DFT results

According to r2SCAN on HSE06 geometries, the (Si_Y–Si_Y) defect complex in cubic O3Y2 (Ia-3) (charge +1, spin 1/2, on the Y site with 6 O at a mean 2.28 Å and the Y site with 6 O at a mean 2.28 Å, about C1 symmetry, nucleus: O with 4 Y at 2.24 to 2.29 Å, 4.23 Å from the atom with the most spin) (remark: this charge is never the stable one) has a quadrupole coupling eQVzz/h of ¹⁷O of -1.11 MHz and a net spin on the atom (in its Voronoi cell) of 0.059 electrons. According to DD-PBE0 on HSE06 geometries, Tc_Sn in tetragonal rutile O2Sn (charge 0, spin 3/2, about D2h symmetry) has a net spin on all the O atoms of 0.51 electrons, a net spin on all the Sn atoms of 0.05 electrons and a net spin on all the Tc atoms of 2.45 electrons. At the rev-vdW-DF2 level, the reaction H2O* → OH* + H* on Ir(211) precovered with 9.1 O per nm² (1.09 nm² cell) (remark: this method missed its lab check on clean surfaces' barriers; the layer rearranges into a lower form than its reference; the layer rearranges into a higher form than its reference, and a lower one may exist; the layer has a lower arrangement that the search missed; the search may have missed a lower arrangement of the layer) shows a reverse activation barrier from the separately adsorbed products of 0.60 eV. At the r2SCAN level, an O atom (bonded to 1 In, 1 Ga and 1 Zn; 3.55 Å from the defect) at interstitial H (charge +1; as a hydroxyl; nearest metals Ga at 2.5 Å, Ga at 2.5 Å, In at 2.8 Å, In at 2.8 Å and Ga at 3.2 Å) in amorphous InGaZnO4 (remark: not checked against measurements; a learned potential made the glass; includes a lasting rearrangement of the glass; without the cell's charged background, about 0.2 eV higher per unit of positive charge; with the core hole its sign may differ) shows an initial-state O 1s binding-energy shift (relative to its element's mean in the defect-free film) of -0.51 eV and an initial-state O 1s binding-energy shift (relative to the same atom without the defect) of -0.30 eV. At the PBEsol in Quantum ESPRESSO on r2SCAN+rVV10 geometries level, a polar orthorhombic Hf0.5Zr0.5O2(001) thin film (space group Pca2_1) with cobalt-terminated CoSi2(001) top and bottom electrodes shorted together (t = 8 cation layers, ordered alloy, fluorite CoSi2 strain-matched to the film, abrupt monodomain model, P = 0 for cubic fluorite) (remark: not checked against measurements; the electrode is strained by up to 5.1%) shows an out-of-plane electric field in the film (negative if it opposes the polarization) of 8.5 MV/cm. According to ωB97M-V/SMD//B3LYP-D4, the aqueous oxidation of the Si-Si bond of SiF3-SiH(SiH3)2 (a cluster model of silicon) by HO2⁻ (3 further explicit waters, etchant at 1 mol/L, multistep oxidation) (remark: this method missed its lab check) has a Gibbs energy of the reactant complex relative to the separated reactants (25 °C) of 11.3 kJ/mol, a Gibbs energy of the intermediate relative to the separated reactants (adduct, 25 °C) of -59.9 kJ/mol, a Gibbs energy of the second transition state relative to the separated reactants (Si-O forms, Si-Si breaks, O-O breaks and H transfer, 25 °C) of -16.1 kJ/mol and a Gibbs energy of the product complex relative to the separated reactants (25 °C) of -588.0 kJ/mol. At the DD-PBE0 on HSE06 geometries level, the (P_Si–V_C) defect complex in 3C-CSi (3C polytype, charge +2, spin 1/2, about C3v symmetry, nucleus: Si with 4 C at 1.88 to 1.89 Å, 4.43 Å from the atom with the most spin, mean of 3 alike) (remark: the isotropic part lacks core polarization) shows an isotropic ²⁹Si hyperfine coupling a of -5.57 MHz and an axial ²⁹Si hyperfine coupling b (A∥ = a + 2b) of -0.45 MHz. At the ωB97M-V//ωB97X-D3(BJ) level, gas-phase Cu(dmap)2 + OH ⟶ Cu(CH3N(CH3)CH2C(CH3)O)(dmap) + H2O (dmap: 1-dimethylamino-2-propoxide) (remark: this method missed its lab check on activation energies; spin-contaminated) shows an activation enthalpy at 298 K (from separated reactants, singlet path) of -36.1 kJ/mol. At the LDA level, polar orthorhombic (Pca21) Hf0.5Zr0.5O2 with Zn on 3.12% of the cation sites and compensating vacancies on 1.56% of the O sites ((001) film at +2% biaxial strain, one quasi-random Zr16Hf15ZnO63 cell, lowest unconstrained path found for polarization reversal in 32 formula units) (remark: not checked against measurements; the path passes a structure below both polar states; its saddle is one of uniform reversal) shows a switching barrier of 22.7 meV per formula unit. According to rev-vdW-DF2, the reaction Hf(Cp)* → Hf* + (Cp)* on Si-terminated HfSi(210) (axes b < c < a) (remark: this method puts whole depositions too far uphill) has a reaction energy (each species adsorbed separately) of 1.49 eV. At the r2SCAN+rVV10//rev-vdW-DF2 level, the dissociation of adsorbed H2O into adsorbed OH and H on the Rh(111) surface precovered with 1.9 MeCp ligands per nm² (surface cell area 1.57 nm²) (remark: the same calculation in rev-vdW-DF2 missed its lab check on clean surfaces' barriers; the slab's lower magnetic state isn't used) shows an activation barrier from the adsorbed reactant of 0.72 eV, a reverse activation barrier from the separately adsorbed products of 0.99 eV and an energy of the transition state relative to the gas-phase reactant of 0.24 eV. At the PBEsol level, the band of the bend of OH bonded to Si (mixed with the Si-O stretch of OH bonded to Si; motion of the slab's own bonds; the 3rd highest in wavenumber of 4 such; one mode per cell) at the reacting site after the step O-Ru(C5H5)* + HCOOH → O-Ru(O2CH)* + CpH (earlier: RuCp2 binds at O-H and loses Cp as CpH) on OH-terminated α-cristobalite SiO2(101) with 4.9 single Si-OH groups per nm² (cell area 1.6 nm²) (remark: not checked against measurements; the product may have lower forms) shows an infrared intensity (per cell, field normal to the surface) of 0.3 km/mol. At the rev-vdW-DF2 level, the NiSi(010) surface step SiH2CH2CHCH2(ad) → SiHCH2CHCH2(ad) + H(ad) (Ni/Si-terminated, cell edges b < a < c) (remark: this method missed its lab check) shows an activation barrier from the adsorbed reactant of 0.24 eV. At the r2SCAN on HSE06 geometries level, Ru_Ti in rutile O2Ti (charge 0, spin 1, about D2h symmetry, nucleus: O with 3 Ti at 1.94 to 1.98 Å, 4.58 Å from the atom with the most spin, mean of 8 alike) (remark: in a test radical the isotropic part was over 25% off the all-electron value) shows an isotropic ¹⁷O hyperfine coupling a of -0.20 MHz and an axial ¹⁷O hyperfine coupling b (A∥ = a + 2b) of -0.29 MHz. According to r2SCAN, Ru on Zn's site in wurtzite ZnO (P63mc) (remark: this charge state isn't settled) has a Bader charge of the Ru atom (defect charge +3) of 1.94 e, a Bader charge of the Ru atom (defect charge +2) of 1.69 e, a Bader charge of the Ru atom (defect charge +1) of 1.43 e and a Bader charge of the Ru atom (defect charge 0) of 1.05 e. At the optB86b-vdW on r2SCAN geometries level, vacancy-assisted tantalum migration in Os (P6_3/mmc) (on the Os sublattice, in a pair with one Os vacancy) (remark: the same calculation in r2SCAN missed its lab check on differences between solutes) shows an activation energy of diffusion with equilibrium vacancies of 6.25 eV and an activation energy of diffusion at a fixed vacancy concentration of 2.95 eV. At the PBEsol ΔSCF on r2SCAN+rVV10 geometries level, a surface Hf atom (bonded to 6 O; 0.8 Å below the adsorbate-free surface's top heavy atom) beside intact adsorbed SiMe3(NHSiMe3) on bare monoclinic-phase HfO2 (001) substrate (coverage 0.95 × 10¹⁴ cm⁻²) (remark: its lab check passed, but had no case like this; the surface is metastable, as it has a lower form; at best metastable, as a reacted form is lower; a bond of the surface opens; less sure for a transition metal in a compound) shows a core-level Hf 4f7/2 binding-energy shift (relative to the substrate's own line) of -0.23 eV. According to PW6B95-D3(BJ)//ωB97X-D3(BJ), the exchange reaction MoI4(g) + SiH(CH3)3(g) → MoHI3(g) + SiI(CH3)3(g) (remark: not checked against measurements) has an activation enthalpy at 298 K (from separated reactants, triplet path) of 60.6 kJ/mol. At the LAK on r2SCAN geometries level, an H atom (of a hydroxyl; nearest O at 0.973 and 2.10 Å; its O has Zn at 1.97 Å (which has 4 O), Zn at 2.10 Å (3 O), Zn at 2.12 Å (4 O)) at interstitial H (charge -1; as a hydroxyl; nearest metals Zn at 2.6 Å, Zn at 2.7 Å, Zn at 2.9 Å, Ga at 3.0 Å and In at 3.2 Å) in amorphous In-Ga-Zn oxide (In:Ga:Zn = 1:3:6) (remark: such values missed their lab check, which had only other elements; a learned potential made the glass; it may ionize in a larger cell; metals trap two of the electrons, and in HSE06 such forms are almost never as stable as charge +1) shows a quadrupole coupling C_Q of ²H of 0.275 MHz and a field-gradient asymmetry η of 0.04. At the HSE06 level, interstitial H near the Al2O3/Al0.25Ga0.75N(0001) interface (depth 0.9 Å in Al0.25Ga0.75N from interface 2 (N-polar (000-1) Al0.25Ga0.75N/Al2O3), q = +1: bonded to 1 N, q = -1: bonded to 2 Al) (remark: one site in one model; the H stays a proton, with its electrons on the stack's own atoms) shows a net spin moment (charge state 0) of 1 μB, a length of the H atom's shortest bond, to N (charge state 0) of 1.038 Å, an intrinsic atomic orbital (IAO) charge of the H atom (charge state 0) of 0.21 e and a largest Hirshfeld spin of one atom, on Ga (charge state 0) of 0.32 μB. At the DD-r2SCAN level, Re on Al's site in wurtzite AlN (P63mc) (net spin 1 μB at charge +3 and 2 μB at charge +2) (remark: from an extrapolated curve; such barriers missed their lab check, and real ones can be far lower) shows a classical capture barrier from the configuration-coordinate curves (hole capture at charge +2) of 0.00 eV. According to RPBE//r2SCAN+rVV10, the reaction Al* + 3 F* + THF(g) → Al vacancy + AlF3(THF)(g) at a top Al atom (originally bonded to 6 F) on 6-coordinate surface site on α-AlF3(01-12) (1.92 nm² surface cell) (remark: not checked against measurements) has an overall reaction energy per atom removed of 2.08 eV. According to PBEsol on HSE06 geometries, the (Hf_La–Hf_La) defect complex in A-La2O3 (charge -1, spin 1/2, about C1 symmetry, nucleus: Hf with 5 O at 2.05 to 2.16 Å, part of the defect, 7.63 Å from the atom with the most spin) (remark: this charge is never the stable one; the cell is far too small for this state; the isotropic part lacks core polarization) has an isotropic ¹⁷⁷Hf hyperfine coupling a of 6.65 MHz and an axial ¹⁷⁷Hf hyperfine coupling b (A∥ = a + 2b) of 0.07 MHz. According to r2SCAN, the (Mg_In–N_P) defect complex in cubic InP (F-43m) (charge -1, C3v symmetry, local vibrational mode: the 4th highest of 4, 2-fold degenerate, in a phonon gap) (remark: its lab check passed, but had no case like this) has an isotope shift of the harmonic wavenumber (²⁶Mg in place of ²⁴Mg at the defect's Mg) of -3.8 cm-1. According to optB88-vdW//rev-vdW-DF2, Co(CH2CHCH2)(CO)3 adsorbed on Si-terminated CoSi2(111) precovered with 6.1 I per nm² (surface cell area 1.49 nm²) (remark: the same calculation in rev-vdW-DF2 missed its lab check on clean surfaces; the search may have missed a lower arrangement of the layer) has an adsorption energy (negative if bound) of -0.60 eV and a change in adsorption energy from the clean surface (positive if weaker) of 0.09 eV. According to PBEsol on r2SCAN geometries, dissolved Mn in W2C (P-31m) (rich limits set by the pure elements or spontaneous vacancies, ignoring other compounds) (remark: the same calculation in r2SCAN missed its lab check; this route is in doubt) has an equilibrium activation energy of diffusion by W vacancies, from its most stable site (W-rich) of 4.34 eV and an equilibrium activation energy of diffusion by W vacancies, from its most stable site (C-rich) of 4.23 eV. According to rev-vdW-DF2 with HSE06 band edges, B on As's site in luzonite Ga3AlAs4 (P-43m) (an ordered alloy, with the pure elements as reservoirs) (remark: not checked against measurements) has a formation energy with Fermi level in mid gap of 2.02 eV and a most stable charge with Fermi level in mid gap of -2 e. According to optB88-vdW//rev-vdW-DF2, Si3H8 adsorbed on Si-terminated tetragonal MoSi2(112) precovered with 1.8 C6H6 per nm² (1.65 nm² cell) (remark: the same calculation in rev-vdW-DF2 missed its lab check on clean surfaces) has an adsorption energy (negative if bound) of -0.84 eV. At the rev-vdW-DF2 level, Si2H6(ads) → SiH3SiH2(ads) + H(ads) on WSi2(112) (tetragonal, Si termination, F precoverage 16.9 nm⁻²) (surface cell area 1.24 nm²) (remark: this method missed its lab check on clean surfaces' barriers; the layer has a lower arrangement that the search missed; the surface itself rearranges; counts from the reactant's rearranged layer; the top may be too high, as its layer is in a higher form than the reactant's; may include a further rebuilding of the surface; it binds differently on the clean surface) shows an energy of the transition state less that on the clean surface, both relative to the gas of 1.37 eV. At the HSE06-D3//r2SCAN+rVV10 level, Pt(MeCp)Me3 adsorbed on Si(111), with one Cl on each top Si atom (coverage 0.87 per nm², intact) (remark: not checked against measurements) shows an adsorption energy (negative if bound) of -0.55 eV. At the r2SCAN on r2SCAN+rVV10 geometries level, a C atom (bonded to H, O and 2 C) of intact adsorbed AlMe2(OiPr) on clean β-Si3N4(0001) surface (coverage 0.67 × 10¹⁴ cm⁻²) (remark: the surface is metastable, as it has a lower form; at best metastable, as a reacted form is lower) shows a Bader charge of C (ground state) of 0.35 e, a Bader charge of C (with the core hole, counting its charge) of -0.62 e and an adsorbate's gain of Bader electrons with the core hole (which overstates the charge transfer) of 0.17. According to DD-RSH-CAM, As_i in ordered ZnSe0.25S0.75 (P-43m) (ordered phase of the alloy) (remark: a lower state may be missing; this method missed its lab check on levels) has a zero phonon line (electron capture at charge +1) of 1.85 eV and a relaxation energy (electron capture at charge +1) of 1.80 eV.